formula & system & theory & remark & quadrupole coupling C_Q of ¹⁷O [MHz] & field-gradient asymmetry η \\
\hline
a-InGaZnO$_{4}$ model prepared by cooling at 270 K/ps & O atom (bonded to 1 In and 2 Ga; 2.92 Å from the defect) at an O vacancy holding two H (charge 0; as two H on metals; the missing O was bonded to 2 In and 2 Zn; nearest metals Zn at 1.8 Å, Zn at 2.0 Å, In at 2.2 Å, Ga at 3.4 Å and Ga at 3.5 Å) & r²SCAN & such values missed their lab check; a learned potential made the glass; includes a lasting rearrangement of the glass & 4.65 & 0.29 \\